DFT results

Q: What does PBEsol, with HSE06's band energies give for Ge3Si [P-4m2] (carriers: holes, level: full, length: 16, thickness: 5, oxide: 1, gates: 2, supply: 0.7, off: -8)?
A: The hole mobility along the channel is 1860 cm²/(V s).